Simulation summary

[MACE-MPA-0 (machine-learned potential)] CoPtPdTe6 (space group P312): elastic modulus C44 = 14.61 GPa, Poisson's ratio (Hill) = 0.320, polycrystalline longitudinal sound velocity = 3.021 km s⁻¹, v_t (polycrystal) = 1.555 km s⁻¹, elastic Debye temperature θ_D = 177.1 K